DFT results

MoNi2Si3 (Pmc21, #26) | r²SCAN | density of states within about 0.4 eV of the Fermi energy 0.240 states/eV per atom